Computed values

## CuAl4 (R-3m), (10-11) surface, 12.1 Å film
HISS results
N(E) within ~0.2 eV of E$_F$: 0.290 states/eV per atom

## monoclinic Sr-Cu-In compound SrCu$_2$In$_5$ (C2/m), (001) facet, 8.1-Å-thick slab
DFT (r2SCAN) results
N(E) within ~0.2 eV of E$_F$: 0.431 states/eV per atom

## Mg4Ag5Sn (P4/mmm)
DFT (PBEsol) results
N(E) within ~0.2 eV of E$_F$: 0.278 states/eV per atom

## orthorhombic W-Pd-Au compound WPd$_4$Au (Pmmm), (110) facet, 9.1-Å-thick slab
HSE12 results
N(E) within ~0.2 eV of E$_F$: 0.314 states/eV per atom

## Al, (10$\bar{1}$1)-oriented slab, thickness ≈ 11 Å
BEEF-vdW results
N(E) within ~0.2 eV of E$_F$: 0.485 states/eV per atom

## monoclinic Co-Ag-Al compound Co$_3$Ag$_2$Al (C2/m), (100) facet, 4.1-Å-thick slab
DFT (PBEsol) results
N(E) within ~0.2 eV of E$_F$: 1.356 states/eV per atom
DOS spin polarization near E$_F$: -72.56 %
largest local magnetic moment (spin contribution): 1.704 Bohr magnetons

## tetragonal Mg-Rh-Au compound Mg$_2$RhAu (P4/mmm), (110) facet, 11.4-Å-thick slab
hybrid DFT (HSE06) results
N(E) within ~0.2 eV of E$_F$: 0.273 states/eV per atom

## hexagonal La-Hg compound LaHg$_2$ (P6/mmm), (11$\bar{2}$0) facet, 10.0-Å-thick slab
rev-vdW-DF2 results
N(E) within ~0.2 eV of E$_F$: 0.896 states/eV per atom

## rhombohedral MgSn$_2$As$_2$ (magnesium tin arsenide) (R$\bar{3}$m)
DFT (r2SCAN) results
N(E) within ~0.2 eV of E$_F$: 0.231 states/eV per atom

## BaCa6 (R-3)
optB86b-vdW results
N(E) within ~0.2 eV of E$_F$: 1.415 states/eV per atom

## tetragonal Fe-Pd compound Fe$_3$Pd$_5$ (P4/mmm), (110) facet, 7.6-Å-thick slab
DFT (PBEsol) results
N(E) within ~0.2 eV of E$_F$: 0.908 states/eV per atom
DOS spin polarization near E$_F$: -62.61 %
largest local magnetic moment (spin contribution): 3.249 Bohr magnetons

## hexagonal LaAuSi (lanthanum gold silicide) (P$\bar{6}$m2)
WC results
N(E) within ~0.2 eV of E$_F$: 0.711 states/eV per atom
Fermi velocity averaged over the Fermi surface: 2.862 10⁵ m/s